According to r2SCAN+rVV10, PON9 (P21/c) has an energy separation between the two highest valence bands of 0.00 eV. At the r2SCAN+rVV10 level, C12H14MoO3Si (P-1) shows an energy separation between the two highest valence bands of 0.00 eV. According to r2SCAN+rVV10, GaAtBr (No. 1) has an energy separation between the two highest valence bands of 0.18 eV. According to r2SCAN+rVV10, C4H14O8P2Zn (No. 15) has an energy separation between the two highest valence bands of 0.03 eV. At the r2SCAN+rVV10 level, C30H28N2O4S4 (P-1) shows an energy separation between the two highest valence bands of 0.83 eV. At the r2SCAN+rVV10 level, BaLa2Ge2S8 (No. 9) shows an energy separation between the two highest valence bands of 0.00 eV. At the r2SCAN level, CsAg2F7 (C2/c) shows an energy separation between the two highest valence bands of 0.00 eV. At the r2SCAN level, Rb2AlH2F3 (No. 65) shows an energy separation between the two highest valence bands of 0.93 eV. According to r2SCAN+rVV10, Tl3AgI5 (P-62c) has an energy separation between the two highest valence bands of 0.00 eV. According to r2SCAN, Na2CdPt2O6 (No. 12) has an energy separation between the two highest valence bands of 0.31 eV. According to r2SCAN, Ca6Ge2O (No. 225) has an energy separation between the two highest valence bands of 0.00 eV. According to r2SCAN+rVV10, C22H13IO2 (No. 2) has an energy separation between the two highest valence bands of 0.12 eV.